Computed values

alpha-quartz SiO$_2$ (space group P3$_2$21), Mg–N defect pair ($\mathrm{Mg_{Si}}$–$\mathrm{N_{O}}$), charge -1, C1 symmetry, atom: the defect's N, with 1 Si and 1 Mg as neighbours / PBEsol at r2SCAN's lattice / highest single-atom vibrational wavenumber with all other atoms frozen: 734 cm-1
non-crystalline In-Ga oxide of metal composition In:Ga = 1:1, In atom (neighbours O at 2.00, 2.05, 2.07 and 2.11 Å; nearest metal In at 3.16 Å; 2.55 Å from the defect) at interstitial H (charge +1; as a hydroxyl; nearest metals In at 2.6 Å, In at 2.7 Å, Ga at 2.8 Å, In at 2.8 Å and Ga at 2.9 Å) / LAK ΔSCF on r2SCAN geometries (remark: not checked against measurements; a learned potential made the glass; without the cell's charged background, about 0.2 eV higher per unit of positive charge) / E$_B$(In 3d) − ⟨E$_B$(In 3d, defect-free film)⟩: 0.15 eV